a-SiO2 surface at a coverage of 4.1 OH/nm², band of the O-H stretch of hydrogen-bonded OH bonded to Si (one mode per cell) at the reacting site before the step O-H* + O-Ru(C5H5)* → (O)2Ru* + CpH (earlier: RuCp2 binds at O-H and loses Cp as CpH), 1.5 nm² cell by GGA-PBEsol (remark: such values missed their lab check in r2SCAN+rVV10; one small patch, and a learned potential made the glass) -> harmonic wavenumber 3317 cm-1
wurtzite AlN (P63mc), Li on Al's site next to interstitial H, charge -1, C3v symmetry, local vibrational mode: the 2nd highest of 2, mostly of atoms other than the defect's H and Li, in a phonon gap by r²SCAN (remark: its lab check passed, but had no case like this) -> harmonic wavenumber 600 cm-1
V_O–2H complex near the HfO2/Ge(001) interface, 0.4 Å into the amorphous HfO2 from interface 1, the upper (001) face of Ge against HfO2 by TASK (remark: one site in one model; one charge is only metastable; the passivant doesn't stay bonded at the defect; includes a wider rearrangement of the stack; the same calculation in HSE06 missed its lab check) -> transition level above valence band of Ge (+2/+1) 0.79 eV
Si3H8_ads + Cl_ads → SiH3SiH2SiH2_ads + HCl_ads on mixed Si/Ti-terminated C54-TiSi2(131) (a < b < c) by optB88-vdW//rev-vdW-DF2 (remark: the same calculation in rev-vdW-DF2 missed its lab check; close to its periodic image, so may depend on the cell's size; a reactant or product has no intact minimum) -> activation barrier from the separately adsorbed reactants 2.22 eV
a-HfO2 surface at a coverage of 6.7 OH/nm², band of the Hf-O stretch of OH bonded to Hf (mixed with the bend of OH bonded to Hf; 2 modes per cell) at the reacting site before the step O-H* + HfCl4 → O-HfCl3* + HCl, 1.2 nm² cell by r2SCAN+rVV10 (remark: not checked against measurements; one small patch, and a learned potential made the glass) -> infrared intensity (per cell, field normal to the surface) 64 km/mol
gaseous SiEt3Cl, name: chlorotriethylsilane by binary-encounter-Bethe (BEB) theory on G0W0 levels//ωB97X-D3(BJ) (remark: not checked against measurements) -> total electron-impact ionization cross section at 100 eV 24.0 Å², total electron-impact ionization cross section at 200 eV 18.6 Å², total electron-impact ionization cross section at 500 eV 10.7 Å², total electron-impact ionization cross section at 1000 eV 6.41 Å²
(111) surface of copper, initially bare, with 4.6 iodine atoms added per square nanometer, recoil ejection of CuI from the surface, kick along the outward normal to the group CuI as a whole with ligands that it shared with its neighbours, which has 9 Cu-Cu and 2 I-Cu bonds to the surface and whose Cu lies 2.22 Å below the highest atom, 0.66 nm² cell at 0 K, one trajectory after a recoil of 6.109 eV by r2SCAN molecular dynamics -> rise of the CuI (at 22.85 fs) 0.560 Å, rise of the CuI (at 46 fs) 1.09 Å, rise of the CuI (at 65.97 fs) 1.51 Å, rise of the CuI (at 91.13 fs) 2.00 Å, rise of the CuI (at 124.14 fs) 2.58 Å, rise of the CuI (at 150.96 fs) 3.01 Å
amorphous Ga-Zn oxide (Ga:Zn = 1:2), H atom (neighbours Ga at 1.68 Å (which has 3 O), Zn at 1.75 Å (3 O); nearest O at 2.79 and 2.98 Å) at an O vacancy holding one H (charge +1; as H on metal; the missing O was bonded to 1 Ga and 2 Zn; nearest metals Ga at 1.8 Å, Zn at 1.9 Å, Zn at 2.6 Å, Zn at 3.4 Å and Ga at 3.4 Å) by LAK on r2SCAN geometries (remark: such values missed their lab check, which had only other elements; a learned potential made the glass) -> quadrupole coupling C_Q of ²H 0.072 MHz, field-gradient asymmetry η 0.27
the product complex of the gas-phase ligand exchange Sc(N(CH3)2)3 + Si2H6 → ScH(N(CH3)2)2 + CH3N(CH3)SiH2SiH3, singlet by ωB97X-D3(BJ) -> Sc-N distance (bond that the reaction breaks) 2.27 Å, Sc-N Mayer bond order (bond that the reaction breaks) 0.31, Si-H distance (bond that the reaction breaks) 2.65 Å, Si-H Mayer bond order (bond that the reaction breaks) 0.05, Sc-H distance (bond that the reaction forms) 1.90 Å, Sc-H Mayer bond order (bond that the reaction forms) 0.80
bond-breaking step CH3CH2OH* → CH3CHOH* + hydrogen adatom on rhodium (111) with a preadsorbed CH2CHCH2 density of 3.0 nm⁻², 1.01 nm² cell by RPBE//rev-vdW-DF2 (remark: any barrier to entering the layer is left out) -> energy of the transition state relative to the gas-phase reactant 1.42 eV
adsorbed CH3C(CH2)NH2 on θ-CuAl2(101) with mixed Al/Cu termination by rev-vdW-DF2 (remark: this method missed its lab check on binding energies) -> harmonic free energy of adsorption at 10 Pa (200 °C) 0.30 eV, harmonic free energy of adsorption at 10 Pa (300 °C) 0.55 eV, harmonic free energy of adsorption at 10 Pa (400 °C) 0.80 eV
aqueous-phase reaction of H3PO4 with the cyclic silicon nitride cluster SiF2NH(SiH2NH) that breaks the Si–N bond of SiF2-NH, 3 further explicit waters, etchant at 1 mol/L, associative path by ωB97M-V/SMD//B3LYP-D4 (remark: this method missed its lab check; ωB97M-V's Si-N barriers are far below those from measured etch rates) -> Gibbs energy barrier at 25 °C (largest rise from the reactants or any minimum reached first) 37.7 kJ/mol, log10 of the Eyring rate per bond in s⁻¹ (25 °C, 1 mol/L of etchant) 6.2